Calculations on the (110) surface of orthorhombic MnCoPd₂ (Pmmm) (6.7 Å film) with DFT (PBE) yield a net moment of 1.67 μB per atom.

With PW91, we obtain for the (101) surface of BaCo2As2 (I4/mmm) (7.4 Å film) a net moment of 0.00 μB per atom.

With WC, we obtain for tetragonal Ni₂MnAl (P4/mmm) a net moment of 1.05 μB per atom.

With DFT (LDA), we obtain for Ti2Nb2MnFe7 (P3m1) a net moment of 0.18 μB per atom.

Calculations on the (110) surface of CsCl-type HfCo (11.0 Å film) with DFT (PBE) (remark: not the ground state) yield a net moment of 0.20 μB per atom.

With DFT (PBEsol), we obtain for tetragonal Ni₄Fe₃Pt (I4/mmm) a net moment of 1.40 μB per atom.

Calculations on rhombohedral TiAlO₃ (R3c) with BLYP yield a net moment of 0.20 μB per atom.

Calculations on Ni (Im-3m) with WC yield a net moment of 0.57 μB per atom. As measured, Ni (bcc, Im-3m) has a saturation moment per atom of 0.52 μB (film, grown on GaAs(100), thickness up to 3.5 nm).

Calculations on the (112̄0) surface of hexagonal VC (P6̄m2) (9.8 Å film) with DFT (r2SCAN) yield a net moment of 0.31 μB per atom.

Calculations on the (112̄0) surface of hexagonal CoCu (P6̄m2) (4.9 Å film) with DFT (PBE) yield a net moment of 0.89 μB per atom.

With DFT (LDA), we obtain for the (101̄0) surface of rhombohedral PdNi (R3̄m) (4.6 Å film) a net moment of 0.57 μB per atom.

Calculations on the (100) surface of BaCuCoAs2 (I-4m2) (4.1 Å film) with PW91 yield a net moment of 0.05 μB per atom.